We ran DFT-r2SCAN on a (110)-oriented surface of Sr3Cu2O5 (space group Immm) (terminated by a half layer of O, with Sr3Cu2O3 beneath, from the bulk band edges) and found that its ionization potential is 4.50 eV.